Computed values

yttrium zirconium nitride (YZr₂N₃) (No. 139), +1% biaxial strain in the (001) plane by r2SCAN+SOC → electronic density of states near the Fermi level (within about 0.2 eV) 0.270 states/eV per atom, strain-induced change in total energy 4.075 meV per atom, mean biaxial stress (tension positive) 4.926 GPa
Pt-Ag compound Pt₃Ag (No. 187) by TM → electronic density of states near the Fermi level (within about 0.2 eV) 1.081 states/eV per atom, mean magnitude of the group velocity on the Fermi surface 4.287 10⁵ m/s
Fe-Ir-Rh compound FeIr₂Rh (No. 119), at 4 GPa by HISS → electronic density of states near the Fermi level (within about 0.2 eV) 0.396 states/eV per atom, spin polarization ratio near the Fermi energy 8.00 %, largest atomic spin magnetic moment 3.659 μ_B
V-Co-Ga compound VCoGa₂ (No. 123) by GGA-PBEsol → electronic density of states near the Fermi level (within about 0.2 eV) 0.625 states/eV per atom, mean magnitude of the group velocity on the Fermi surface 2.986 10⁵ m/s, Voigt–Reuss–Hill shear modulus 78.03 GPa, modulus of elasticity (Hill average) 204.4 GPa, elastic tensor component C11 284.9 GPa, elastic tensor component C12 101.1 GPa
Ru-Zn compound Ru₃Zn (No. 47) by HISS → electronic density of states near the Fermi level (within about 0.2 eV) 0.551 states/eV per atom, mean magnitude of the group velocity on the Fermi surface 5.991 10⁵ m/s
ordered W₀.₅Mo₀.₅Ru (No. 47) by HISS → electronic density of states near the Fermi level (within about 0.2 eV) 0.737 states/eV per atom, mean magnitude of the group velocity on the Fermi surface 6.474 10⁵ m/s
TiMoC (Cm) by OFR2 → electronic density of states near the Fermi level (within about 0.2 eV) 0.474 states/eV per atom
gray tin (tin), +4.5% shear strain between [110] and [001] by vdW-DF3-opt2 → electronic density of states near the Fermi level (within about 0.2 eV) 0.092 states/eV per atom